{"compound": "tetragonal ordered Ta0.75Nb0.25Ru", "space_group": "I4/mmm", "system": "+2.4% uniaxial strain along [001]", "method": "GGA-PBE", "a-axis length [Å]": 4.298, "lattice parameter c [Å]": 14.01, "ρ_calc [g/cc]": 13.35, "mean nearest-neighbour distance [Å]": 2.736, "shortest Ru–neighbor distance in the first coordination shell [Å]": 2.699, "maximum first-shell bond length around ruthenium [Å]": 3.277}